PBE0@PBE run on indium gallium aluminum arsenide (InGaAlAs3) in #44, (010) surface, 10.3 Å thick film finished: ionization energy = 5.69 eV
PBE+D3(BJ) run on (010)-oriented ordered AlAs0.5P0.5 surface in #26, 13.6 Å thick film finished: ionization energy = 5.25 eV
PBE+D3(BJ) run on strontium hydride (SrH2), film with its surfaces parallel to the (001) planes, ~14 Å thick finished: ionization energy = 4.20 eV
PBEsol+D3 run on In2TeSe in P63mc, sheet, 1 layer (remark: doubtful) finished: ionization energy = 5.21 eV
rSCAN run on (010)-oriented CsGeBr2Cl surface in #8, 16.0 Å thick film finished: ionization energy = 5.87 eV
GGA-PBE run on ordered ScSbSe0.25S1.25Te1.5, freestanding sheet (remark: doubtful) finished: ionization energy = 5.51 eV
PBE+D3 run on hexagonal diamond (C), (10-11) surface, 12.5-Å-thick slab passivated with hydrogen finished: ionization energy = 3.06 eV
GGA-PBEsol run on (100)-oriented ordered In0.75Ga0.25Te surface in #121, 4.1 Å thick film finished: ionization energy = 4.89 eV
r²SCAN run on (11-20)-oriented wurtzite CdTe surface in #186, 13.8 Å thick film finished: ionization energy = 5.61 eV; vs expt.: CdTe (F-43m): ionisation energy 5.8 eV
revPBE+D3(BJ) run on (11-20)-oriented ordered In0.6Ga0.4As0.2Sb0.8 surface in #160, 6.8 Å thick film finished: ionization energy = 4.49 eV
GGA-PBEsol run on (110)-oriented Cs2GeF6 surface in #225, 6.5 Å thick film finished: ionization energy = 8.03 eV
HSE06@PBE run on (110)-oriented zinc-blende Si0.5Ge0.5 surface, 3.9-Å-thick slab passivated with hydrogen finished: ionization energy = 5.37 eV